the reaction acac* → CH3C(CH)O* + CH3CO* on Al-terminated RuAl(100) (acac: acetylacetonate) was studied in rev-vdW-DF2, where its C–C separation in the transition state of the bond undergoing scission equals 2.15 Å, its ν_imag of the transition state (magnitude, slab frozen) equals 200 1/cm, its net charge on the adsorbate at the saddle point (Bader partitioning) equals -2.47 e and its ZPE(TS) − ZPE(reactant state) equals -0.04 eV. Within r²SCAN on r²SCAN+rVV10 geometries, a surface Al atom (bonded to F and 4 O, and to Cl of the adsorbate; 1.8 Å below the adsorbate-free surface's top heavy atom) beside intact adsorbed SiMe3Cl on Al2O3 (amorphous, 7.2 surface F per nm²) (coverage 0.90 per nm²) (remark: one small patch, and a learned potential made the glass; the surface is metastable, as it has a lower form) is found to have a Q_Bader of Al (ground state) of 2.52 e and a final-state Bader charge of Al, including the core-hole charge of 2.91 e. Within harmonic transition-state theory on r²SCAN+rVV10//rev-vdW-DF2, RuO4(a) → RuO3(a) + O(a) on the Ru(0001) surface with a preadsorbed silicon density of 11.8 atoms/nm² (1.02 nm² cell) (remark: the same calculation in rev-vdW-DF2 missed its lab check on clean surfaces' barriers; it may split as it lands; the layer has a lower arrangement that the search missed; the barrier may be too high, as the path starts above the reactants' lowest state; the saddle has no imaginary mode on a rigid slab; the surface itself rearranges; the layer rearranges into a lower form than its reference; may be too fast, as any rise to the separated fragments isn't counted) is found to have a log₁₀ of the forward rate constant kf (s⁻¹) at 200 °C of 10.4, a log₁₀ of the forward rate constant kf (s⁻¹) at 300 °C of 10.9 and a log₁₀ of the forward rate constant kf (s⁻¹) at 400 °C of 11.2. the second intermediate for Si-N bond breaking in Si3N4 wet etching by aqueous H3PO4 (cluster model Si(NH2)F2-N(SiH3)2) (3 further explicit waters, etchant at 1 mol/L, associative path; at this point: adduct) was studied in B3LYP-D4/C-PCM, where its Si–N(leaving group) distance equals 1.723 Å, its internuclear separation R(Si–O) of the new bond equals 1.680 Å and its bond angle between the newly attached and departing groups equals 123 degrees. the Si-terminated fluorite NiSi2(111) / 8 F atoms per nm² / Si-terminated fluorite NiSi2(111) junction (listed from the bottom up, close-packed rows parallel, the two leads twinned) was studied in PBEsol + Landauer transport (remark: the same calculation in r2SCAN missed its lab check on sharp joins of pure metals; an idealized interface; a lower structure may exist), where its RA equals 10.8 fΩ m², its mean electron reflectivity equals 86.8 % and its conductance per area from the Landauer formula equals 0.08072 ×10¹⁵ S/m². Within DFT-r2SCAN, oxygen vacancy (V_O) in amorphous indium gallium zinc oxide with In:Ga:Zn = 1:1:4 (156-atom sample no. 2) (remark: a learned potential made the glass; not checked against measurements; the RPA puts such levels lower in energy; corrected for the glass's own relaxation) is found to have an EC − ε(+2/0) with each charge state at its lowest-energy site of -0.53 eV. Within PBEsol ΔSCF on r²SCAN geometries, substitutional phosphorus on the silicon site next to substitutional phosphorus on the silicon site (P_Si–P_Si) in β-silicon nitride (space group P63/m) (charge -2, atom: P with 4 N at 1.53 to 1.71 Å, part of the defect) (remark: such values missed their lab check, which had only other elements) is found to have a P 2p BE shift referenced to the phosphorus-on-silicon defect with charge +1 of -2.22 eV. Within ωB97M(2)//PBE0-D3(BJ), the gas-phase reaction Sn(OMe)4 + H2S → Sn(OMe)3(SH) + MeOH (remark: not checked against measurements; the reactants first form a complex; the barrier from the reactants' complex may be much higher) is found to have a single-step enthalpy of the transition state relative to separated reactants at 298 K of -0.8 kJ/mol. Within PBE0-D3(BJ), the gas-phase reaction TaF4(NiPr2) → TaHF4 + iPrN=CMe2 (remark: not checked against measurements) is found to have a ΔH_298K for the reaction of 198.1 kJ/mol and a ΔS of reaction at T = 298 K and p = 1 bar of 193 J/(mol K). An O atom (bonded to 3 In and 1 Zn at 2.00 to 2.32 Å) in amorphous phase of In-Ga-Zn-O with 4:1:1 cation stoichiometry (defect-free, quenched sample 4) was studied in LAK on r²SCAN geometries (remark: such values missed their lab check; a learned potential made the glass), where its ¹⁷O quadrupole coupling constant (C_Q) equals -2.54 MHz. gaseous CoF3 (name: cobalt trifluoride) was studied in ωB97X-D3(BJ), where its Hirshfeld atomic charge of Co equals 0.72 e, its Hirshfeld partial charge on each fluorine atom equals -0.24 e, its Hirshfeld spin density on Co equals 3.12 and its Hirshfeld ρs per F atom equals 0.29. An O atom (bonded to 2 In and 1 Ga at 1.84 to 2.14 Å) in amorphous InGaZnO4 (defect-free, quenched sample 3) was studied in LAK on r²SCAN geometries (remark: such values missed their lab check; a learned potential made the glass), where its ¹⁷O quadrupole coupling constant (C_Q) equals 4.92 MHz.